Computed values

O vacancy with 2 added Cl atoms near the amorphous SiO₂/amorphous InGaZnO₄ interface, 1.3 Å into the a-InGaZnO₄ from interface 1
functional: HSE06
remark: one site in one model; the glass itself may hold the carrier; includes a wider rearrangement of the stack; its depth differs with its charge; this method missed its lab check
trap energy ET − EV for the +2/0 transition, with respect to the a-InGaZnO₄ valence band: 1.68 eV

defect complex of C_O and H near the interface of amorphous Al₂O₃ on amorphous InGaZnO₄, 6.3 Å into the a-InGaZnO₄ from interface 2
functional: TASK
remark: one site in one model; a metastable level in HSE06; includes a wider rearrangement of the stack; its depth differs with its charge; the same calculation in HSE06 missed its lab check
trap energy ET − EV for the +3/+2 transition, with respect to the a-InGaZnO₄ valence band: 1.04 eV
trap energy ET − EV for the +2/+1 transition, with respect to the a-InGaZnO₄ valence band: 1.24 eV